Computed values

We ran rev-vdW-DF2 on the reaction AlH(N(CH$_3$)$_3$)* → Al(N(CH$_3$)$_3$)* + H* on Al-terminated NiAl(100) and found that its transition-state Al–H bond length for the bond being broken is 2.83 angstrom, its TS imaginary mode frequency with a frozen slab (absolute value) is 422 cm^-1 and its E$_{ZPE}$(TS) − E$_{ZPE}$(IS) is -0.06 eV.
We ran rev-vdW-DF2 on the reaction AlH2(Cp)* → AlH(Cp)* + H* on Al-terminated D023-ZrAl3(110) and found that its transition-state Al–H bond length for the bond being broken is 3.22 angstrom, its TS imaginary mode frequency with a frozen slab (absolute value) is 338 cm^-1, its net QTAIM charge on the adsorbate in the transition state is -1.39 e and its E$_{ZPE}$(TS) − E$_{ZPE}$(IS) is -0.07 eV.
When the reaction AlH(CH3)2* → Al(CH3)2* + H* on Al/Sc-terminated Al3Sc(111) precovered with 8.6 Br per nm² (1.16 nm² cell) is calculated with rev-vdW-DF2 (remark: the saddle has no imaginary mode on a rigid slab), the transition-state Al–H bond length for the bond being broken is 2.25 angstrom, the net QTAIM charge on the adsorbate in the transition state is 0.01 e and the E$_{ZPE}$(TS) − E$_{ZPE}$(IS) is -0.02 eV.
We ran rev-vdW-DF2 on the reaction AlH2(dmap)* → AlH(dmap)* + H* on Al-terminated Ni2Al3(10-11) (dmap: 1-dimethylamino-2-propoxide) and found that its transition-state Al–H bond length for the bond being broken is 2.82 angstrom, its TS imaginary mode frequency with a frozen slab (absolute value) is 347 cm^-1, its net QTAIM charge on the adsorbate in the transition state is -0.98 e and its E$_{ZPE}$(TS) − E$_{ZPE}$(IS) is -0.09 eV.